Computed values

PET-OMat-S (machine-learned potential) gives Pb3HgS4 (P3m1) an energy of formation of -0.32 eV per atom. PBE gives Ga3AlSb4 (P3m1) (remark: doubtful: it includes the strain energy of another functional's geometry) an energy of formation of -0.15 eV per atom. vdW-DF-cx predicts that AgCuPdSn (Pm) has an energy of formation of -0.14 eV per atom. PBEsol gives GeBi2SeTe3 (Imm2) an energy of formation of -0.10 eV per atom. PET-OMat-S (machine-learned potential) gives Mg3Cd2Zn3Te8 (Cmm2) an energy of formation of -0.62 eV per atom. r2SCAN gives Nb4CN2 (I4/mmm) an energy of formation of -1.01 eV per atom. PBEsol predicts that Ga3Te2S (P-3m1) (P3m1 atomic arrangement with 17% mixed pairs) has an energy of formation of -0.29 eV per atom. LAK gives Nb3AsP2 (Cm) (remark: doubtful: it includes the strain energy of another functional's geometry) an energy of formation of -0.86 eV per atom. PET-MAD-S 1.6 (machine-learned potential) gives K4LiGaF8 (C2/m) an energy of formation of -3.06 eV per atom. PBE predicts that stannite Cu2HgSnS4 (remark: doubtful: it includes the strain energy of another functional's geometry) has an energy of formation of -0.29 eV per atom. PET-MAD-S 1.6 (machine-learned potential) predicts that Hf2ZrC3 (I4/mmm) has an energy of formation of -1.10 eV per atom. PET-OMat-S (machine-learned potential) gives Pd5PtGeSi2 (Amm2) an energy of formation of -0.62 eV per atom. PBE predicts that LiSr3SbO6 (R-3c) has an energy of formation of -2.37 eV per atom. PBEsol gives lutetium niobate (LuNbO4) (P2/c) (remark: doubtful: it includes the strain energy of another functional's geometry) an energy of formation of -3.21 eV per atom. PBE+U gives YCoFeO4 (P-1) an energy of formation of -2.41 eV per atom. PBEsol gives Ce2SnO6 (P-3m1) an energy of formation of -2.79 eV per atom. PBEsol gives Pb4SnTe5 (I4/mmm) an energy of formation of -0.36 eV per atom. SevenNet-0 (machine-learned potential) gives SrAgSF (P4/nmm) an energy of formation of -2.02 eV per atom. PBE+U predicts that LiEu2Sn7 (P-4m2) has an energy of formation of -0.30 eV per atom. SCAN gives In2Sc4GaN7 (Imm2) (remark: doubtful: it includes the strain energy of another functional's geometry) an energy of formation of -1.21 eV per atom. SevenNet-l3i5 (machine-learned potential) gives Mg3ZnF8 (Imm2) an energy of formation of -3.27 eV per atom. MACE-MPA-0 (machine-learned potential) predicts that antifluorite diiridium phosphide has an energy of formation of -0.41 eV per atom. PBEsol predicts that Au3CuNi2Sn2 (Amm2) has an energy of formation of -0.02 eV per atom. PBE predicts that Ca2ScPO6 (I4/m) (remark: doubtful: it includes the strain energy of another functional's geometry) has an energy of formation of -2.81 eV per atom.